Calculated properties

r2SCAN+rVV10 predicts that initially bare GaAs(110), after adsorbing 13.3 H per nm² (1.35 nm² cell) (remark: a rebuilt layer, which a real surface needn't reach; from a provisional projection) has a mean ICOHP in the starting surface of the arsenic–gallium back bonds that remain intact, surface As subsequently bonded to 1 added H of -5.19 eV and a final-state average ICOHP of the unbroken back bonds to Ga of surface As atoms having 1 added H neighbors of -4.94 eV.